DFT results

Within RPBE, rock-salt LaP (space group Fm-3m) (+1.2% biaxial strain in the (001) plane) is found to have a calculated band-gap energy of 0.00 eV. InAlPSb (space group R3m) (-1% biaxial strain in the (0001) plane) was studied in LDA (remark: without LO-TO splitting), where its highest optical phonon frequency at Γ equals 420 cm^-1. CaAl2HfO6 (space group Imm2) (at 6 GPa) was studied in PBEsol, where its d_max from Hf to its first coordination shell equals 2.103 angstrom and its volumetric change equals -3.030 %. ScZnAlO4 (space group R3m) (+2% isotropic strain within the (0001) plane) was studied in r2SCAN, where its V/N equals 11.0 Å³ per atom. Experimentally, unstrained MgF2 (P42/mnm) has a band gap of 12.2 eV. rutile magnesium difluoride (+1% isotropic strain within the (001) plane) was studied in GW (G₀W₀@PBE), where its calculated lowest direct bandgap equals 11.06 eV. Within PBE+D3(BJ), WMoS3Se (space group Cm) (-1% isotropic strain within the (100) plane) is found to have a hole effective mass (harmonic mean over directions) of 0.803 m0, a strain energy Es of 3.302 meV atom⁻¹ and a direction-averaged in-plane stress σip (positive for tension) of -2.853 GPa. Within SevenNet-0 (machine-learned potential), Mg2Sb (space group Fm-3m) (on the lattice of Mg2Pb) is found to have a longitudinal sound speed in the polycrystalline material of 3.717 km/s, a transverse elastic wave velocity in the polycrystal of 1.713 km/s and a Debye temperature ΘD from the average sound velocity of 189.9 K. Within r2SCAN, BaAlSi (space group P-6m2) (-1% isotropic strain within the (0001) plane) (remark: without LO-TO splitting) is found to have a highest optical phonon frequency at Γ of 435 cm^-1.